First-principles data

r²SCAN+rVV10 run on orthorhombic Pca21 HfO2 in which La takes 12.5% of the metal sites by filling one adjacent metal plane after another normal to the a axis and 3.12% of the O atoms are removed to balance the charge, no applied stress, Hf28La4O62 supercell, polarization reversed uniformly by way of the tetragonal phase (remark: not checked against measurements; the tetragonal structure is distorted; the reversed state isn't stable) finished: energy barrier to attain the tetragonal phase = 45.2 meV per formula unit